Within r²SCAN molecular dynamics, the recoil ejection of GeCl from the surface of Si₀.₅Ge₀.₅(100)-(2×1) with one H on each dimer atom, then H replaced by Cl at 4.9 per nm² (kick along the outward normal to the group GeCl as a whole, which has 2 Ge-Si and 1 Ge-Ge bonds to the surface and whose Ge lies 2.10 Å below the highest atom, 1.22 nm² cell at 0 K, one trajectory after a recoil of 7.221 eV) is found to have a rise of the GeCl (at 16.19 fs) of 0.57 Å, a rise of the GeCl (at 31.59 fs) of 1.04 Å, a rise of the GeCl (at 51.39 fs) of 1.54 Å, a rise of the GeCl (at 75.59 fs) of 2.03 Å, a rise of the GeCl (at 104.19 fs) of 2.52 Å and a rise of the GeCl (at 139.39 fs) of 3.01 Å.